Computed values

ordered Sn₀.₅Ge₀.₅ (space group C2/m), +2.25% biaxial strain in (001), no Poisson relaxation; DFT-PBEsol; minimum optical phonon frequency ω_min at the Γ point (imaginary modes negative): 41.58 cm-1
Co₃Ge₂Se₂ (space group R3̄m); PET-OMat-S (machine-learned potential); minimum optical phonon frequency ω_min at the Γ point (imaginary modes negative): -76.75 cm-1
InBPAs (space group Pmm2); DFT-PBEsol; minimum optical phonon frequency ω_min at the Γ point (imaginary modes negative): 77.40 cm-1
zincblende boron phosphide, -2% [110] uniaxial strain; DFT-PBE; minimum optical phonon frequency ω_min at the Γ point (imaginary modes negative): 801.5 cm-1
AcBr3 (space group P63/m); r²SCAN+D4; minimum optical phonon frequency ω_min at the Γ point (imaginary modes negative): 58.79 cm-1; one-third of the trace of the high-frequency dielectric tensor: 3.758; n_∞ (orientational average): 1.939; linear birefringence (e-ray index minus o-ray index): 0.069
ordered Cd₀.₅Zn₀.₅Se (space group R3m); PW91; minimum optical phonon frequency ω_min at the Γ point (imaginary modes negative): 33.27 cm-1
Ca₂ZnO₂Cl₂ (space group I4/mmm), at 15 GPa; DFT-PBEsol; minimum optical phonon frequency ω_min at the Γ point (imaginary modes negative): 129.7 cm-1
wurtzite copper(I) chloride; SevenNet-l3i5 (machine-learned potential); minimum optical phonon frequency ω_min at the Γ point (imaginary modes negative): 31.75 cm-1